Computed values

formula, system, functional, remark, distance from a substituted site to the nearest host atom in the film [Å]
MgPb, "(100) slab, ≈11-Å-thick layer with the outermost Mg substituted by In, indices in the ordered crystal's lattice basis", GGA-PBEsol, doubtful: the result may have an error that comes from the set-up or the analysis, 3.199